Relaxed structures from a DFT study of F on O's site next to P on Si's site in Si2N2O (Cmc21)

They can include metastable forms, forms that only their symmetry keeps from distorting, and reference structures, such as a clean host or a free molecule. Many lattices were held, and may come from another functional. Learned potentials proposed many of the starting structures, and made any amorphous part.

A supercell with the defect (1 F, 32 N, 15 O, 1 P and 31 Si atoms, charge -2), relaxed in r2SCAN:
80
Lattice="8.8847 5.501 0 4.4423 -8.2515 4.8559 4.4423 2.7505 -9.7118" pbc="T T T"
Si 7.297 -0.836 -7.276
Si 6.027 1.944 -7.272
Si 11.751 1.984 -7.284
Si 10.534 4.645 -7.293
O 8.912 4.432 -7.096
O 4.449 1.653 -7.032
N 11.506 3.481 -6.728
N 10.816 0.673 -6.56
N 10.814 6.221 -6.574
N 6.921 0.675 -6.524
N 6.436 3.442 -6.512
N 15.218 3.446 -6.522
Si 11.77 -1.939 -4.87
Si 7.288 0.797 -4.854
Si 10.469 0.782 -4.887
Si 16.22 0.839 -4.862
Si 10.464 6.351 -4.897
Si 6.009 -1.941 -4.845
Si 6.074 3.604 -4.839
O 8.901 -4.314 -4.587
O 13.332 -1.562 -4.648
O 8.866 0.898 -4.618
F 13.374 3.852 -4.533
P 9.932 3.366 -4.266
N 6.399 -3.434 -4.1
N 11.394 -3.435 -4.101
N 6.87 -0.683 -4.081
N 10.874 -0.703 -4.097
N 15.835 -0.669 -4.116
N 6.425 2.082 -4.099
N 11.193 2.078 -4.074
N 10.763 4.929 -4.058
Si 11.703 1.953 -2.454
Si 5.984 -3.584 -2.439
Si 11.788 -3.56 -2.432
Si 7.289 -0.825 -2.42
Si 10.453 -0.824 -2.432
Si 16.192 -0.816 -2.44
Si 6.034 1.937 -2.424
Si 10.365 4.584 -2.426
O 13.292 1.574 -2.271
O 8.869 -1.167 -2.225
O 4.461 1.606 -2.205
O 8.827 4.586 -1.793
N 6.945 -4.799 -1.679
N 6.345 -2.073 -1.688
N 11.347 -2.075 -1.656
N 1.982 0.654 -1.654
N 6.953 0.691 -1.673
N 10.833 0.669 -1.654
N 6.373 3.462 -1.699
N 11.411 3.432 -1.622
Si 7.345 -4.676 -0.005
Si 2.888 -1.922 0.022
Si 6.029 -1.937 -0.001
Si 11.77 -1.882 0.001
Si 1.588 0.822 -0.013
Si 7.307 0.822 0.027
Si 10.449 0.835 0.002
Si 6.017 3.587 -0.018
O 8.927 -4.328 0.23
O 13.327 -1.466 0.157
O 8.885 1.185 0.228
O 4.462 -1.614 0.307
N 6.974 -6.181 0.741
N 6.386 -3.459 0.741
N 7.005 -0.739 0.688
N 6.358 2.086 0.695
N 11.451 -3.403 0.788
N 1.962 -0.675 0.777
N 10.811 -0.671 0.767
N 11.382 2.066 0.771
Si 7.311 -6.369 2.423
Si 6.014 -3.587 2.418
Si 10.394 -0.823 2.432
Si 11.766 -3.523 2.488
O 8.865 -1.262 2.638
O 4.43 -3.932 2.669
N 6.938 -4.838 3.171
N 11.341 -2.016 3.2

A supercell with the defect (1 F, 32 N, 15 O, 1 P and 31 Si atoms, charge -2), relaxed in HSE06:
80
Lattice="8.8847 5.501 0 4.4423 -8.2515 4.8559 4.4423 2.7505 -9.7118" pbc="T T T"
Si 7.296 -0.832 -7.275
Si 6.026 1.945 -7.27
Si 11.749 1.983 -7.287
Si 10.531 4.645 -7.293
O 8.908 4.445 -7.104
O 4.447 1.667 -7.045
N 11.489 3.475 -6.728
N 10.833 0.668 -6.555
N 10.823 6.215 -6.569
N 6.909 0.672 -6.519
N 6.442 3.439 -6.508
N 15.236 3.441 -6.518
Si 11.764 -1.94 -4.869
Si 7.29 0.799 -4.853
Si 10.473 0.785 -4.887
Si 16.218 0.834 -4.86
Si 10.466 6.344 -4.894
Si 6.025 -1.941 -4.843
Si 6.073 3.6 -4.838
O 13.329 -1.579 -4.659
O 8.9 -4.331 -4.594
O 8.869 0.905 -4.638
F 13.392 3.853 -4.543
P 9.936 3.37 -4.26
N 6.412 -3.431 -4.096
N 11.38 -3.43 -4.095
N 6.878 -0.68 -4.078
N 10.88 -0.697 -4.093
N 15.823 -0.667 -4.112
N 6.432 2.082 -4.094
N 11.183 2.084 -4.068
N 10.769 4.927 -4.052
Si 11.701 1.956 -2.451
Si 5.987 -3.583 -2.439
Si 11.784 -3.559 -2.43
Si 7.291 -0.822 -2.416
Si 10.457 -0.821 -2.43
Si 16.188 -0.816 -2.438
Si 6.032 1.937 -2.423
Si 10.365 4.587 -2.423
O 13.293 1.594 -2.281
O 8.872 -1.147 -2.226
O 4.458 1.621 -2.215
O 8.825 4.6 -1.805
N 6.933 -4.804 -1.675
N 6.358 -2.077 -1.685
N 11.337 -2.078 -1.652
N 6.94 0.688 -1.668
N 6.379 3.458 -1.696
N 1.989 0.65 -1.649
N 10.847 0.667 -1.649
N 11.398 3.429 -1.616
Si 7.341 -4.68 -0.004
Si 2.884 -1.924 0.024
Si 6.031 -1.941 -0.001
Si 11.769 -1.886 0.002
Si 1.588 0.82 -0.011
Si 7.303 0.82 0.03
Si 10.451 0.833 0.004
Si 6.015 3.584 -0.017
O 13.327 -1.485 0.149
O 8.925 -4.347 0.221
O 8.884 1.165 0.219
O 4.461 -1.634 0.295
N 6.961 -6.18 0.745
N 6.397 -3.457 0.745
N 6.993 -0.738 0.69
N 6.365 2.089 0.699
N 11.44 -3.402 0.791
N 1.973 -0.671 0.783
N 10.825 -0.667 0.772
N 11.368 2.07 0.776
Si 7.306 -6.369 2.424
Si 6.017 -3.585 2.419
Si 10.399 -0.821 2.432
Si 11.761 -3.524 2.488
O 8.867 -1.243 2.625
O 4.431 -3.911 2.656
N 6.924 -4.843 3.176
N 11.328 -2.023 3.206

A supercell with the defect (1 F, 32 N, 15 O, 1 P and 31 Si atoms, charge -2), relaxed in PBEsol:
80
Lattice="8.8847 5.501 0 4.4423 -8.2515 4.8559 4.4423 2.7505 -9.7118" pbc="T T T"
Si 7.297 -0.844 -7.276
Si 6.023 1.94 -7.274
Si 11.754 1.979 -7.283
Si 10.535 4.638 -7.289
O 8.914 4.393 -7.068
O 4.449 1.619 -7.008
N 11.538 3.489 -6.72
N 10.792 0.679 -6.571
N 10.793 6.226 -6.587
N 6.939 0.678 -6.532
N 6.421 3.446 -6.52
N 15.189 3.45 -6.531
Si 11.778 -1.933 -4.875
Si 7.286 0.8 -4.854
Si 10.466 0.79 -4.891
Si 16.227 0.846 -4.867
Si 10.463 6.36 -4.903
Si 5.984 -1.938 -4.848
Si 6.074 3.613 -4.841
O 8.903 -4.277 -4.569
O 13.335 -1.522 -4.633
O 8.864 0.923 -4.578
F 13.348 3.868 -4.515
P 9.929 3.362 -4.287
N 6.378 -3.438 -4.11
N 11.415 -3.438 -4.111
N 6.868 -0.685 -4.088
N 10.862 -0.704 -4.107
N 15.856 -0.67 -4.126
N 6.409 2.083 -4.105
N 11.215 2.09 -4.094
N 10.763 4.928 -4.071
Si 11.702 1.949 -2.462
Si 5.975 -3.591 -2.442
Si 11.794 -3.564 -2.435
Si 7.288 -0.831 -2.422
Si 10.445 -0.829 -2.438
Si 16.196 -0.818 -2.443
Si 6.034 1.932 -2.424
Si 10.366 4.58 -2.432
O 13.287 1.535 -2.257
O 8.865 -1.207 -2.217
O 4.464 1.575 -2.183
O 8.836 4.56 -1.76
N 6.961 -4.794 -1.688
N 6.322 -2.071 -1.695
N 11.362 -2.072 -1.664
N 1.97 0.653 -1.667
N 6.971 0.692 -1.676
N 10.81 0.674 -1.666
N 6.363 3.467 -1.708
N 11.429 3.436 -1.633
Si 7.352 -4.667 -0.008
Si 2.892 -1.917 0.02
Si 6.022 -1.933 -0.001
Si 11.779 -1.874 -0.002
Si 1.584 0.827 -0.019
Si 7.309 0.826 0.032
Si 10.442 0.841 -0.001
Si 6.016 3.593 -0.02
O 8.93 -4.287 0.248
O 13.331 -1.425 0.174
O 4.461 -1.58 0.335
O 8.883 1.224 0.251
N 6.996 -6.183 0.731
N 6.366 -3.464 0.733
N 7.023 -0.745 0.683
N 6.335 2.081 0.691
N 11.48 -3.406 0.779
N 1.945 -0.677 0.769
N 10.792 -0.674 0.758
N 11.397 2.062 0.763
Si 7.318 -6.373 2.418
Si 6.005 -3.594 2.415
Si 10.384 -0.83 2.428
Si 11.782 -3.529 2.486
O 4.426 -3.97 2.691
O 8.86 -1.307 2.657
N 6.953 -4.836 3.161
N 11.362 -2.011 3.187

A supercell with the defect (1 F, 32 N, 15 O, 1 P and 31 Si atoms, charge -2), relaxed in RPBE:
80
Lattice="8.8847 5.501 0 4.4423 -8.2515 4.8559 4.4423 2.7505 -9.7118" pbc="T T T"
Si 7.302 -0.855 -7.277
Si 6.013 1.929 -7.274
Si 11.761 1.974 -7.288
Si 10.533 4.626 -7.294
O 8.915 4.328 -7.063
O 4.444 1.567 -6.992
N 11.581 3.501 -6.746
N 10.766 0.686 -6.579
N 10.763 6.229 -6.597
N 6.96 0.68 -6.539
N 6.393 3.449 -6.528
N 15.162 3.454 -6.541
Si 5.97 -1.927 -4.852
Si 11.782 -1.929 -4.876
Si 7.287 0.803 -4.853
Si 10.461 0.791 -4.891
Si 16.223 0.857 -4.867
Si 10.46 6.374 -4.904
Si 6.062 3.621 -4.842
O 8.896 -4.234 -4.554
O 13.331 -1.477 -4.611
O 8.862 0.959 -4.552
F 13.344 3.945 -4.505
P 9.956 3.362 -4.295
N 11.435 -3.445 -4.12
N 6.893 -0.696 -4.096
N 10.832 -0.718 -4.116
N 15.871 -0.673 -4.133
N 6.382 2.078 -4.114
N 11.259 2.079 -4.111
N 15.222 2.059 -4.121
N 10.774 4.942 -4.076
Si 11.706 1.939 -2.463
Si 5.964 -3.599 -2.443
Si 11.801 -3.577 -2.438
Si 7.293 -0.842 -2.422
Si 10.438 -0.842 -2.439
Si 16.197 -0.827 -2.444
Si 6.024 1.923 -2.424
Si 10.367 4.568 -2.439
O 8.864 -1.262 -2.196
O 4.462 1.517 -2.168
O 13.284 1.483 -2.231
O 8.832 4.496 -1.756
N 6.984 -4.788 -1.698
N 6.292 -2.066 -1.703
N 11.392 -2.069 -1.673
N 1.938 0.661 -1.675
N 6.996 0.697 -1.686
N 10.78 0.676 -1.676
N 6.328 3.473 -1.718
N 11.458 3.441 -1.641
Si 7.354 -4.653 -0.011
Si 2.897 -1.908 0.02
Si 6.012 -1.922 -0.003
Si 11.784 -1.867 -0.001
Si 1.573 0.835 -0.02
Si 7.316 0.835 0.032
Si 10.435 0.85 -0.003
Si 6.005 3.601 -0.021
O 13.331 -1.384 0.198
O 8.925 -4.234 0.263
O 8.883 1.277 0.263
O 4.459 -1.523 0.351
N 7.018 -6.18 0.721
N 6.335 -3.466 0.723
N 7.049 -0.752 0.671
N 10.765 -0.679 0.747
N 6.308 2.076 0.678
N 11.497 -3.41 0.772
N 1.917 -0.683 0.762
N 11.425 2.056 0.754
Si 7.321 -6.382 2.416
Si 5.998 -3.601 2.415
Si 10.375 -0.838 2.426
Si 11.782 -3.537 2.485
O 4.426 -4.017 2.712
O 8.859 -1.351 2.677
N 6.979 -4.83 3.151
N 11.388 -2.003 3.176
